Compound; Space group; Method; κL along the highest-κ direction at room temperature (r2SCAN, BTE) [W/m·K]
Mg4ZnSe5; R3m, #160; r2SCAN; 15.54